SnSi2Se6 (No. 5) by MACE-MPA-0+D3(BJ) (machine-learned potential) (remark: doubtful: it relaxed to a cell whose proportions differ from the given one's by over 8%) -> average volume per atom 25.9 Å^3/atom
TaSiC2 (P3m1), +1.5% biaxial strain in the (0001) plane by PBE -> strain component in the direction normal to (0001) -0.860 %
IrCoAl2 (No. 123), +3.6% axial strain in the [001] direction by r2SCAN -> near-Fermi-level density of states (DOS, window half-width ≈ 0.2 eV) 0.253 states/eV per atom, mean Fermi speed 6.348 10⁵ m/s, spin polarization near E_F 41.47 %, highest spin moment of any atom 0.680 Bohr magnetons
Rb2FBr (No. 127), -0.5% axial strain in the [100] direction by WC -> calculated E_gap 3.92 eV
ordered W0.375Mo0.625N (No. 25), Pmm2 ordered phase, 31% dissimilar pairs by r2SCAN+SOC -> near-Fermi-level density of states (DOS, window half-width ≈ 0.4 eV) 0.349 states/eV per atom
ordered Sn0.5Si0.5O2 (No. 65), ε_biax = -1.5% in the (010) plane by PW91 -> strain energy E_s 10.14 meV/atom, mean in-plane stress σ_∥ (positive = tensile) -10.70 GPa
Ba2TiSnO6 (P4mm), +1% biaxial strain in the (001) plane, other dimensions held by rigid-ion Morse (force field) (remark: doubtful) -> strain energy E_s 2.942 meV/atom, mean in-plane stress σ_∥ (positive = tensile) 3.421 GPa
Li2MnF4 (No. 65), ε_biax = -1% in the (001) plane by PBEsol -> magnetic moment 0.71 Bohr magnetons per atom
NiAl3 (R-3m), +0.75% uniaxial strain along [0001] by WC -> near-Fermi-level density of states (DOS, window half-width ≈ 0.2 eV) 0.330 states/eV per atom, mean Fermi speed 6.603 10⁵ m/s
Co2OS (P-6m2), at 2.5 GPa by PET-OMat-S (machine-learned potential) -> average volume per atom 12.3 Å^3/atom
GeSi5N8 (Pm), -1.5% biaxial strain in the (010) plane by PET-MAD-S 1.6 (machine-learned potential) -> average volume per atom 10.4 Å^3/atom
WTaIrPt (Pmm2), at 4 GPa by PBE -> near-Fermi-level density of states (DOS, window half-width ≈ 0.2 eV) 0.676 states/eV per atom, mean Fermi speed 4.145 10⁵ m/s
Pt2Pd3Ge2Si3 (No. 156) by r2SCAN -> enthalpy of formation -0.19 eV per atom
W3NbS7Se (No. 156) by PBE+D3(BJ) -> average volume per atom 18.0 Å^3/atom
AlMo (P4/mmm) by PBE -> average volume per atom 15.4 Å^3/atom
AlOCl (No. 59), +2% axial strain in the [100] direction by HSE06@PBE -> calculated E_g (direct) 7.382 eV
IrRh2Al3 (No. 12), ε_biax = -2.4% in the (001) plane by PBEsol (remark: doubtful) -> strain energy E_s 22.41 meV/atom
InGaS2 (P4/mmm) by LDA -> near-Fermi-level density of states (DOS, window half-width ≈ 0.2 eV) 0.352 states/eV per atom, isotropic shear modulus μ (Hill approximation) 28.63 GPa, E_VRH 76.38 GPa, C11 114.0 GPa, C12 68.09 GPa, C13 48.32 GPa
Ga2AlPAs2 (No. 119) by GW (G0W0 from PBEsol) -> calculated E_g (direct) 2.060 eV
Fe2CoNiB2 (No. 42), biaxially strained by +2.25% in the (001) plane, cell otherwise fixed by RPBE -> near-Fermi-level density of states (DOS, window half-width ≈ 0.2 eV) 0.933 states/eV per atom, spin polarization near E_F -38.05 %, highest spin moment of any atom 1.849 Bohr magnetons
Co3Fe (Pm-3m) by WC -> average volume per atom 10.7 Å^3/atom
ordered Cs0.5Rb0.5Os2O6 (No. 119), ε_biax = -1% in the (001) plane by PBEsol -> lattice parameter a 7.086 Å, cell length c 10.19 Å, crystal density 7.605 g/cc, mean nearest-neighbour distance 2.020 Å, shortest O–neighbor distance in the first coordination shell 1.866 Å, strain component in the direction normal to (001) 0.788 %
RhO2 (No. 136), +2.25% axial strain in the [110] direction by r2SCAN -> near-Fermi-level density of states (DOS, window half-width ≈ 0.2 eV) 0.612 states/eV per atom
Co2RuCu (No. 187) by PBEsol -> near-Fermi-level density of states (DOS, window half-width ≈ 0.2 eV) 0.978 states/eV per atom, mean Fermi speed 3.157 10⁵ m/s, spin polarization near E_F -24.49 %, highest spin moment of any atom 1.289 Bohr magnetons
YBi2FeO6 (R3), on the lattice of LaBi2FeO6 by PBE0 -> magnetic moment 0.50 Bohr magnetons per atom
rock salt SrS (No. 225), +2% axial strain in the [001] direction by HSE03 -> calculated E_g (direct) 3.754 eV; vs lab value: unstrained SrS (NaCl type, Fm-3m): smallest direct gap = 4.83 eV (single crystal, 2 K, direct gap at X point)
ordered InP0.5As0.5 (No. 115) by PBE0@PBE -> calculated E_gap 1.41 eV
InAlSe3 (No. 12) by PBEsol -> enthalpy of formation -0.60 eV per atom
6H-ZnS, initial space group P63mc, form 2 by PBEsol -> total energy with respect to the P63mc structure (form 1) -0.13 meV/atom
SnPdSe4 (No. 10) by rev-vdW-DF2 -> crystal density 6.652 g/cc, mean nearest-neighbour distance 2.590 Å, lattice parameter a 5.267 Å, b-axis lattice constant 3.867 Å, cell length c 6.631 Å, lattice parameter β (conventional cell) 90.52 deg
CrZr2N3 (No. 139) by r2SCAN (remark: doubtful: it includes the strain energy of another functional's geometry) -> enthalpy of formation -1.57 eV per atom
SnBiF (No. 156) by PBE+D3(BJ) -> enthalpy of formation -0.83 eV per atom